DFT results

crystal & system & theory & remark & core-level Hf 4f7/2 binding-energy shift (relative to the substrate's own line) [eV] \\
\hline
hydroxylated (-111) surface of monoclinic HfO2 with 2.3 terminal and 2.3 bridging OH groups per nm² & surface Hf atom (bonded to 5 O, and to S of the adsorbate; 1.6 Å below the adsorbate-free surface's top heavy atom) beside adsorbed atomic S, coverage 0.76 per nm² & HSE06 ΔSCF on r2SCAN+rVV10 geometries & its lab check passed, but had no case like this; a bond of the surface opens; less sure for a transition metal in a compound & 0.02 \\